{"formula": "Tl₃Sm₂HoTe₆", "sg": "C2/m, #12", "xc": "r2SCAN+rVV10", "Te 5s-band center vs. VBM (occupied states) [eV]": -11.23, "5p orbital population per Te atom (occupied states)": 4.5, "Te 5p-band center vs. VBM (occupied states) [eV]": -2.70}
{"formula": "Nb₃VS₆", "sg": "P6₃22, #182", "xc": "r²SCAN", "K/G": 1.30, "P-wave velocity V_P [km/s]": 6.39, "transverse wave speed c_T [km/s]": 3.93, "v_m [km/s]": 4.34, "Debye temp. [K]": 495, "minimum phonon thermal conductivity [W m⁻¹ K⁻¹]": 1.2}
{"formula": "LaMgGa₃", "sg": "I4̄m2, #119", "xc": "r²SCAN", "CIELAB lightness": 80, "CIELAB a*": 0.00, "yellowness (b*)": -1, "CIELAB chroma C*": 1}
{"formula": "Co2Ge3O8", "sg": "C2/m", "xc": "r2SCAN+U", "K/G": 2.84, "P-wave velocity V_P [km/s]": 6.62, "transverse wave speed c_T [km/s]": 3.24, "v_m [km/s]": 3.64, "Debye temp. [K]": 496, "minimum phonon thermal conductivity [W m⁻¹ K⁻¹]": 1.5}